Computed values

r2SCAN predicts that Ti₂Ta₂Pt (I4/mmm) has an ε′(633 nm) of -11 and an ε2 at 633 nm of 24.